Computed values

Q: What does r²SCAN+rVV10 give for the etch step (*Si)2GeF2 + F2(g) → (*Si)GeF3 + *SiF (F2 breaking the Ge-Si back bond; once the site has reacted with 1 F2; Ge in place of the reacting Si atom) on Si(100)-(2×1) surface with every surface dimer terminated by one F per atom (cell area 1.18 nm²) (remark: not checked against measurements)?
A: The reaction energy (from the separated reactants to the product, at the best site found) is -6.89 eV.

Task: estimate the DD-PBE0 on HSE06 geometries result for a Fe_i center in wurtzite GaN (P6_3mc) (charge +2, spin 2, about Cs symmetry, nucleus: Ga with 4 N at 1.93 to 1.99 Å, 3.91 Å from the atom with the most spin) (remark: the isotropic part lacks core polarization).
Answer: isotropic ⁶⁹Ga hyperfine coupling a 19.8 MHz and axial ⁶⁹Ga hyperfine coupling b (A∥ = a + 2b) 1.82 MHz

Task: estimate the HISS result for F on O's site in amorphous In-Ga-Zn oxide (In:Ga:Zn = 2:1:3) (at an O site originally bonded to Zn at 1.85 Å, Zn at 2.10 Å, In at 2.15 Å) (remark: a learned potential made the glass; not checked against measurements; one site in one model).
Answer: reaction energy of filling the O vacancy (negative if favourable) (from ½F2, charge 0 when empty and +1 when filled, Fermi level at the conduction band minimum) -4.54 eV and reaction energy of filling the O vacancy (negative if favourable) (from ½F2, charge +2 when empty and +1 when filled, Fermi level at the conduction band minimum) -4.99 eV

Task: estimate the transition-state theory with Eckart tunneling on ωB97M-V//ωB97X-D3(BJ) result for the gas-phase reaction Hf(MeCp)2(CH3)2 + SiH3NHSiH3 → Hf(N(SiH3)2)(MeCp)2(CH3) + CH4 (second reactant: a molecular model of an imide bridge; surface modeled: silicon nitride) (remark: not checked against measurements).
Answer: log10 of the reaction probability per collision (100 °C, high-pressure limit) -16.4, log10 of the reaction probability per collision (200 °C, high-pressure limit) -14.7, log10 of the reaction probability per collision (300 °C, high-pressure limit) -13.6 and log10 of the reaction probability per collision (400 °C, high-pressure limit) -12.7

Q: What does optB88-vdW//rev-vdW-DF2 give for the reaction Ni(Me-amd)2(g) + 2 SiH4(g) → NiSi2(s) + 2 CH3NC(CH3)NCH2(g) + 5 H2(g) (Me-amd: N,N'-dimethylacetamidinate) (remark: this method missed its lab check, putting depositions too far uphill)?
A: The electronic reaction energy is 0.73 eV, the reaction free energy with each gas at 1 bar (200 °C) is -2.03 eV, the reaction free energy with each gas at 1 bar (300 °C) is -2.51 eV and the reaction free energy with each gas at 1 bar (400 °C) is -3.01 eV.

Task: estimate the ωB97M-V//ωB97X-D3(BJ) result for the O⁻ + WBr4⁺ ion-pair channel of gas-phase WOBr4 under electron impact (remark: not checked against measurements).
Answer: thermochemical threshold energy at 0 K 12.15 eV

Task: estimate the HSE06 hybrid DFT result for a Ga_Zr center in zircon (O4SiZr) (remark: the host's gap may be too narrow; not checked against measurements).
Answer: transition level above valence band (+1/-1) 0.92 eV and transition level below conduction band (+1/-1) 5.53 eV

Q: What does r²SCAN+rVV10 give for the system of one HCl molecule and an unsupported graphene layer with a benzene-like C6 unit cut out and each of the 6 rim atoms functionalized with one H?
A: The zero-point correction to the energy relative to the free gas (at the transition state for passing through) is 0.071 eV.

Q: What does B2GP-PLYP-D3(BJ)//ωB97X-D3(BJ) give for the gas-phase dissociative electron attachment e⁻ + Ni(OH)(Me-amd) → Ni(OH) + Me-amd⁻ (Me-amd: N,N'-dimethylacetamidinato) (remark: not checked against measurements; spin-contaminated; an electronic state is unsure)?
A: The thermochemical threshold energy at 0 K is 2.42 eV.

Task: estimate the optB88-vdW//r²SCAN+rVV10 result for the reaction N-H* + Ru(EtCp)2 → N-Ru(EtCp)* + EtCpH (Ru(EtCp)2 = bis(ethylcyclopentadienyl)ruthenium) at a full inhibitor layer of acetic acid (bound by AcOH + NH2* → C2H3O2* + NH3; 4.3 per nm²) on amorphous Si3N4 with 4.3 NH2 and 4.3 NH per nm² (1.16 nm² cell) (remark: not checked against measurements; its edge-sharing tetrahedra may be unusually reactive; one patch of a glass that a learned potential made; the slab has a lower form).
Answer: reaction energy (from the separated reactants to the adsorbed products) 1.05 eV and reaction energy (from the separated reactants to the separated products) 1.93 eV

Q: What does PBE0-D3(BJ)//ωB97X-D3(BJ) give for gaseous Sn(OH)3 (name: trihydroxotin) (remark: not checked against measurements)?
A: The vertical ionization energy is 9.03 eV, the adiabatic ionization energy is 8.07 eV, the vertical electron affinity is 2.11 eV, the adiabatic electron affinity is 2.86 eV and the anion vertical detachment energy is 3.42 eV.

Task: estimate the HSE06 hybrid DFT result for an O vacancy with added N near the interface of amorphous Al2O3 on amorphous In3GaZn2O8 (0.6 Å into the amorphous In3GaZn2O8 from interface 2) (remark: one site in one model; shallow levels aren't counted; includes a wider rearrangement of the stack).
Answer: stable charge with the Fermi level at the VBM of amorphous In3GaZn2O8 3 e and stable charge with the Fermi level at the CBM of amorphous In3GaZn2O8 -1 e

Task: estimate the r2SCAN meta-GGA result for the Σ11 (332)[1-10] symmetric tilt grain boundary in rock-salt TiN (remark: not checked against measurements).
Answer: work of separation to the crystal's plain, relaxed faces 4.23 J/m² and work of cleaving the perfect crystal on the boundary's planes 6.53 J/m²

Task: estimate the B2GP-PLYP-D3(BJ)//ωB97X-D3(BJ) result for the H⁺ + Sb + 2e⁻ channel in the electron ionization of gas-phase SbH (remark: not checked against measurements).
Answer: thermochemical threshold energy at 0 K 15.99 eV

Q: What does r²SCAN-D4//ωB97X-D3(BJ) give for the gas-phase ion-pair formation e⁻ + Al(dmae) → Al⁺ + dmae⁻ + e⁻ (dmae: 2-dimethylaminoethoxo) (remark: not checked against measurements)?
A: The thermochemical threshold energy at 0 K is 9.56 eV.

Q: What does rev-vdW-DF2 on r²SCAN+rVV10 geometries give for one NH3 molecule in amorphous organosilica (SiCOH) with a quarter of its siloxane linkages replaced by Si-CH2-Si (represented by Si32C16O48H32) (min.-energy site, 1 cell, d(center–nearest atom) = 2.53 Å in pristine glass, min. contact d(H···O) = 2.44 Å) (remark: not checked against measurements; the glass is a bond-switching model)?
A: The solution energy (from the free gas, negative if bound) is -0.50 eV.

Task: estimate the r2SCAN meta-GGA result for Ge on Ga's site next to a vacancy of O in β-Ga2O3 (C2/m) (charge +1, on the O site with 3 Ga at 1.84 to 1.94 Å and the Ga site with 4 O at 1.84 to 1.87 Å) (remark: such values missed their lab check, which had only other elements).
Answer: initial-state Ga 2p binding-energy shift from the perfect crystal (one atom 2.0 Å from the defect's centre) 0.83 eV, initial-state Ga 2p binding-energy shift from the perfect crystal (one atom 2.7 Å from the defect's centre) 0.82 eV and initial-state Ga 2p binding-energy shift from the perfect crystal (one atom 3.9 Å from the defect's centre) 0.42 eV

Task: estimate the ωB97M-V/C-PCM//B3LYP-D4 result for the aqueous cleavage of the Si-O bond of Si((CH2)3NH2)(OH)2-OSiH3 (a cluster model of a low-k film or a silane's monolayer) by HF2⁻ (3 additional explicit water molecules, 1 M etchant, associative mechanism) (remark: this method missed its lab check; the change with temperature is unreliable).
Answer: log10 of the Eyring rate per bond in s⁻¹ (80 °C, 1 mol/L of etchant) 4.1

Q: What does rev-vdW-DF2 on r²SCAN+rVV10 geometries give for one Ar atom in phosphorus-doped oxide (PSG) with 1 P per 8 Si (Si32P4O74 cell) (closest guest–host pair Ar···O at 2.58 Å, in one cell's bottleneck, bounded by a ring of 7 Si, 2 P and 9 O and centred 1.83 Å from the nearest atom of the glass without the guest) (remark: not checked against measurements; the glass is a bond-switching model)?
A: The barrier to permeation (highest point of the easiest path through the glass, relative to the free gas) is 1.37 eV and the barrier to diffusion (highest point of the easiest path through the glass, relative to the lowest site) is 1.58 eV.

Q: What does RPBE//r²SCAN+rVV10 give for the reaction In* + TiCl4(g) → [1 Ti in In's place, with 1 Cl adsorbed]* + InCl3(g) at a top In atom (originally bonded to 5 O) on In2O3 (bixbyite), (111) surface, no adsorbates (cell area 1.78 nm²) (remark: not checked against measurements)?
A: The reaction energy of the conversion is -1.64 eV.

Q: What does r²SCAN with a full core hole give for an O atom (neighbours Ga at 1.85 Å (which has 4 O), Zn at 1.95 Å (5 O), Ga at 2.00 Å (5 O)) in glassy InGaZnO4 (sample 6, generated by quenching, no defect introduced, smeared by 1 eV, energy axis anchored to the peak position measured for ZnO) (remark: not checked against measurements; a learned potential made the glass)?
A: The peak cross-section of the O K-edge absorption (1st of 3 peaks) is 0.91 Mb, the peak cross-section of the O K-edge absorption (2nd of 3 peaks) is 0.98 Mb and the peak cross-section of the O K-edge absorption (3rd of 3 peaks) is 0.46 Mb.

Q: What does HSE06 on r²SCAN geometries give for an O atom (neighbours Ga at 1.80 Å (which has 3 O), Zn at 1.93 Å (4 O), In at 2.18 Å (6 O); 4.39 Å from the defect) at an O vacancy holding one H (charge 0; as H on metal; the missing O was bonded to 1 In and 2 Ga; nearest metals Ga at 1.9 Å, In at 2.1 Å, Ga at 2.6 Å, Zn at 2.7 Å and In at 3.3 Å) in amorphous 1:2:1 indium-gallium-zinc oxide (remark: a learned potential made the glass; this form is never the stable one in HSE06)?
A: The net s spin on the atom (in its PAW sphere) is 0.003 electrons and the net p spin on the atom (in its PAW sphere) is 0.034 electrons.

Q: What does r2SCAN meta-GGA give for interstitial Ir in monoclinic HfO2 (P21/c) (net spin 1 μB at charge +2 and 0 μB at charge +1) (remark: the host also self-traps holes; from an extrapolated curve; such barriers missed their lab check, and real ones can be far lower)?
A: The classical capture barrier from the configuration-coordinate curves (hole capture at charge +1) is 0.18 eV.

Q: What does HSE06 hybrid DFT give for Na on Al's site in alpha-Al2O3 (R-3c) (in its lowest form at each charge) (remark: the supercell may bias an open shell's anisotropy; not checked against measurements)?
A: The slope of the formation energy with tensile biaxial strain in the (001) plane (charge 0) is -213 meV/%, the slope of the formation energy with tensile strain under uniaxial stress along [100] (charge 0, minimum over orientations) is -93 meV/% and the slope of the formation energy with tensile strain under uniaxial stress along [100] (charge 0, maximum over orientations) is -45 meV/%.

Task: estimate the r²SCAN+rVV10 result for the etch step XeF2(g) → F (on 1 Al) + XeF (on 1 Ni) (XeF2 breaking its Xe-F bond) on unpassivated NiAl(110) surface (cell area 0.92 nm²).
Answer: zero-point correction to the reaction energy (from the separated reactants to the product) -0.01 eV

Task: estimate the ωB97M-V/C-PCM//B3LYP-D4 result for the aqueous cleavage of the Si-N bond of Si(OH)3-NHSiH3 (a cluster model of silicon nitride) by water (3 further explicit waters, in pure water, associative path) (remark: this method missed its lab check; in ωB97M-V/SMD it lies below a neighboring minimum, so is no barrier from that side).
Answer: Gibbs energy of the second transition state relative to the separated reactants (Si-N breaks, 25 °C) 24.7 kJ/mol

Task: estimate the harmonic transition-state theory on RPBE//rev-vdW-DF2 result for the dissociation step MoO(HCl)(NH2)Cl2(ad) → MoO(NH2)Cl2(ad) + HCl(ad) on β-Mo2N(001) with mixed Mo/N termination (remark: the saddle is mainly another motion than the bond's breaking).
Answer: log10 of the forward rate constant in s⁻¹ (200 °C) 9.3, log10 of the forward rate constant in s⁻¹ (300 °C) 10.2, log10 of the forward rate constant in s⁻¹ (400 °C) 10.8 and log10 of the backward rate constant in s⁻¹ (300 °C, per site at unit coverages) 9.9

Q: What does RPBE give for the Σ11(113)[1-10] STGB in bcc W (remark: not checked against measurements)?
A: The work of separation is 4.69 J/m².

Q: What does DFT (PBEsol) give for Ca2GePd3 (R-3m) (remark: not checked against measurements)?
A: The ballistic conductance per area (across the (0001) plane) is 0.511 ×10¹⁵ S/m², the ballistic conductance per area (across the (10-10) plane) is 0.321 ×10¹⁵ S/m², the ballistic conductance per area (across the (11-20) plane) is 0.324 ×10¹⁵ S/m², the ballistic conductance per area (across the (10-11) plane) is 0.345 ×10¹⁵ S/m² and the ballistic conductance per area (mean over all planes) is 0.397 ×10¹⁵ S/m².

Q: What does r2SCAN meta-GGA give for an O atom (bonded to 2 In and 1 Ga; 3.40 Å from the defect) at an O vacancy holding two H (charge +2; as one H on metal and a hydroxyl; the missing O was bonded to 2 In and 2 Zn; nearest metals Zn at 1.8 Å, In at 2.1 Å, In at 2.4 Å, Zn at 3.0 Å and Ga at 3.4 Å) in amorphous 1:1:2 indium-gallium-zinc oxide (remark: such values missed their lab check; a learned potential made the glass; the sign means little, as η is near 1)?
A: The quadrupole coupling C_Q of ¹⁷O is -3.44 MHz and the field-gradient asymmetry η is 0.97.

Task: estimate the HSE06-D3(BJ) on r²SCAN+rVV10 geometries result for a 3-layer stack of WS2 in AbA BcB CbC stacking (sites lettered from the bottom, anions in capitals) (remark: not checked against measurements).
Answer: electrostatic potential step (vacuum above minus below) -48.8 mV and out-of-plane 2D polarization (positive upward) -0.432 pC/m

Q: What does ωB97M-V without VV10//ωB97X-D3(BJ) give for gaseous SeO(OH)2 (name: dihydroxooxoselenium) (remark: not checked against measurements)?
A: The mean static electronic polarizability is 6.01 Å³.